Computed values

| Compound | Case | Method | Remark | Upper limit of log10 k∞ (k∞ in s⁻¹) at 200 °C | Upper limit of log10 k∞ (k∞ in s⁻¹) at 300 °C | Upper limit of log10 k∞ (k∞ in s⁻¹) at 400 °C |
|---|---|---|---|---|---|---|
| gas-phase reaction [CdCl2]2 → 2 CdCl2 | - | a collision-limit estimate on CCSD(T)//PBE0-D3(BJ) | not checked against measurements | 6.3 | 8.1 | 9.3 |
| gas-phase reaction AsCl2(OiPr) → AsCl2 + OiPr | - | a collision-limit estimate on r²SCAN-D4//PBE0-D3(BJ) | not checked against measurements | -13.1 | -7.3 | -3.3 |
| gas-phase reaction Co(acac)(C4H6) → Co(C4H6) + acac | C4H6: butadiene, acac: acetylacetonato | a collision-limit estimate on r²SCAN-D4//PBE0-D3(BJ) | not checked against measurements; a ground state's spin is unsure | -27.7 | -19.2 | -13.3 |
| gas-phase reaction SiMe3(NC4H8) → SiMe3 + NC4H8 | NC4H8: pyrrolidino | a collision-limit estimate on r²SCAN-D4//PBE0-D3(BJ) | not checked against measurements | -19.6 | -12.7 | -7.9 |
| the gas-phase reaction Cr(CO)5(PEt3) → Cr(CO)4(PEt3) + CO | - | a collision-limit estimate on PBE0-D3(BJ) | not checked against measurements | -2.2 | 1.5 | 4.0 |
| gas-phase reaction CI3 → CI2 + I | - | a collision-limit estimate on r²SCAN-D4//PBE0-D3(BJ) | not checked against measurements; the program warned about an electronic state | -4.3 | -0.7 | 1.8 |
| the gas-phase reaction Ge(vinyl)Cl3 → GeCl3 + vinyl | - | a collision-limit estimate on ωB97M-V//PBE0-D3(BJ) | not checked against measurements | -19.5 | -12.8 | -8.0 |
| gas-phase reaction TaCl4(StBu) → TaCl4 + StBu | - | a collision-limit estimate on PBE0-D3(BJ) | not checked against measurements | -9.1 | -4.1 | -0.6 |
| gas-phase reaction SiI(OMe)3 → SiI(OMe)2 + OMe | - | a collision-limit estimate on ωB97M(2)//PBE0-D3(BJ) | not checked against measurements | -35.4 | -25.8 | -19.0 |
| gas-phase reaction SrF2 → SrF + F | - | a collision-limit estimate on r²SCAN-D4//PBE0-D3(BJ) | not checked against measurements | -47.1 | -36.1 | -28.4 |
| gas-phase reaction AlEt3(PMe3) → AlEt3 + PMe3 | - | a collision-limit estimate on ωB97M-V//PBE0-D3(BJ) | not checked against measurements | 8.7 | 10.4 | 11.7 |
| gas-phase reaction CoCp(CO)(CNMe) → CoCp(CO) + CNMe | CNMe: methyl isocyanide | a collision-limit estimate on r²SCAN-D4//PBE0-D3(BJ) | not checked against measurements | -2.2 | 1.3 | 3.8 |